Simulation summary

CoP3 (Im-3, cubic), Se-for-P substitution, in the growth that favours it most
functional: r2SCAN with HSE06 band edges
remark: further charges may be stable
formation energy (EF = Eg/2): 1.16 eV

TiHf4C5 (I4/m, tetragonal), (110) surface plane, outermost layer HfC, subsurface HfC
functional: r2SCAN
vacuum work function: 3.78 eV

beta-NbON, (001) surface plane, outermost layer N, subsurface O, from the bulk band edges
functional: HSE06
E_vac − E_CBM: 4.92 eV

NiSb2O4 (P4_2/mbc, tetragonal), (100) surface plane, outermost layer SbO2 (out of Sb2O2), subsurface Sb (out of Sb2O2) and O
functional: r2SCAN+U
position of filled surface states above the valence band edge: 0.59 eV
half the trace of the surface stress tensor (tensile positive): 0.2 N/m

Au3SbS3 (R3c, rhombohedral), Sb vacancy defect
functional: r2SCAN with HSE06 band edges
unpaired electron count at charge +1: 0.00
unpaired electron count at charge 0: 1
unpaired electron count at charge -1: 0.00
unpaired electron count at charge -2: 1
unpaired electron count at charge -3: 0.00

Li3P7 (P2_12_12_1, orthorhombic), hole self-trapping
functional: r2SCAN
remark: no self-trapped carrier was found
EST: 0.00 eV

Ru2DySiC (Cmcm, orthorhombic), (001) surface plane, outermost layer half a plane of DySi, subsurface Ru
functional: r2SCAN
half the trace of the surface stress tensor (tensile positive): 1.6 N/m

K2CdSe2O6 (R-3m, rhombohedral), F-for-O substitution
functional: r2SCAN with HSE06 band edges
unpaired electron count at charge +1: 0.00
unpaired electron count at charge 0: 1
unpaired electron count at charge -1: 0.00

Sr3As4 (Fdd2), N on As's site, site 16b at 0.09 0.33 0.48, in the growth that favours it most
functional: r2SCAN+rVV10 with HSE06 band edges
formation energy in the +1 charge state with the Fermi level at the valence band maximum: 2.18 eV
formation energy in the 0 charge state with the Fermi level at the valence band maximum: 2.41 eV
formation energy in the -1 charge state with the Fermi level at the valence band maximum: 4.46 eV
formation energy in the -2 charge state with the Fermi level at the valence band maximum: 5.66 eV

BaSeF6 (R-3m, rhombohedral), (01-12) surface plane, outermost layer F, subsurface 2 F
functional: r2SCAN
surface relaxation Δz of the outer F atoms (relative to the slab center, outward positive): -0.07 angstrom

quartz (SiO2) (P3_221, trigonal), F-B pair (F_O–B_Si)
functional: r2SCAN
remark: B_Si–F_O(-2) has rearranged away from the named sites
metastable (1-/2-) charge transition level above the VBM: 5.33 eV

FeSbSe (P21/c), Se vacancy, in the growth that favours it most
functional: r2SCAN with HSE06 band edges
formation energy in the +1 charge state with the Fermi level at the valence band maximum: 1.73 eV
formation energy in the 0 charge state with the Fermi level at the valence band maximum: 2.40 eV
formation energy in the -2 charge state with the Fermi level at the valence band maximum: 4.55 eV

CsMgH3 (R-3m), interstitial Mg, in equilibrium with the phases into which the crystal would decompose
functional: r2SCAN with HSE06 band edges
remark: further charges may be stable
formation energy in the +2 charge state with the Fermi level at the valence band maximum: -2.62 eV
formation energy in the +1 charge state with the Fermi level at the valence band maximum: 0.03 eV
formation energy in the 0 charge state with the Fermi level at the valence band maximum: 3.09 eV

La2MoO6 (I41/acd), (112) surface, ending in O over 2 La
functional: r2SCAN
surface relaxation Δz of the outer O atoms (relative to the slab center, outward positive): 0.10 angstrom

Ga2SrO4 (P2_1, monoclinic), Eu-for-Sr substitution, site 2a at 0.2 0 0.04
functional: r2SCAN with HSE06 band edges
PL band width W(300 K) for hole capture by the 0 state: 0.52 eV

rutile GeO2 (P4_2/mnm, tetragonal), vacancy-Ga pair (v_O–Ga_Ge)
functional: HSE06
spin magnetic moment in the +1 charge state: 0 μB
spin magnetic moment in the -1 charge state: 0 μB

LaSi2P6 (Cmc2_1, orthorhombic), (130) surface plane, outermost layer P, subsurface P and 3 P and, on the other side, outermost layer 3 P, subsurface LaSiP2, LaSiP, P, 3 P, P, LaP, P, LaSiP, Si2P2, SiP, P, SiP, P, SiP3, SiP3, P, SiP, P, SiP, Si2P2, LaSiP, P, LaP, P, 3 P, P, LaSiP, LaSiP2, 3 P and P
functional: r2SCAN
mean surface energy γ: 0.84 J/m²
average isotropic surface stress (positive = tensile): 0.6 N/m

monoclinic ZrO2 (P2_1/c, monoclinic), H-Si pair (H_i–Si_Zr)
functional: r2SCAN
pair binding energy (energy released on pairing) for (Si_Zr-H_i)^1+ formed from Si_Zr^0 + H_i^1+: 0.66 eV
pair binding energy (energy released on pairing) for (Si_Zr-H_i)^1- formed from Si_Zr^0 + H_i^1-: 1.65 eV

Ga5As3S3 (Pmm2, orthorhombic), interstitial H atom
functional: HSE06
remark: further charges may be stable
(1+/1-) charge transition level above the VBM: 1.62 eV
(1+/1-) charge transition level below the CBM: 0.09 eV

Mg2Si2AsP3 (C2, monoclinic), P vacancy defect, site 4c at 0.25 0.26 0.71
functional: r2SCAN with HSE06 band edges
remark: further charges may be stable
unpaired electron count at charge +3: 0.00
unpaired electron count at charge +1: 0.00
unpaired electron count at charge 0: 1
unpaired electron count at charge -1: 0.00

hexagonal La2O3 (P-3m1), N on O's site
functional: PBE0
remark: the host may rearrange around N_O(+2)
metastable (2+/1+) charge transition level above the VBM: 2.47 eV

AlN, La migration by the vacancy mechanism, wurtzite, on Al's site, paired with a vacancy of Al, charge -3
functional: RPA+ on r2SCAN's orbitals
remark: this method missed its lab check
diffusion barrier in the (0 0 1) plane: 3.22 eV

PtCrTi2 (P4/mmm, tetragonal), (101) surface plane, outermost layer Cr, subsurface Ti
functional: r2SCAN
vacuum work function: 3.73 eV

Ba2BN2F (Pnma, orthorhombic), K-for-Ba substitution, site 4c at 0.18 0.25 0.51
functional: r2SCAN with HSE06 band edges
remark: further charges may be stable
(0/1-) charge transition level above the VBM: 0.75 eV
(0/1-) charge transition level below the CBM: 2.94 eV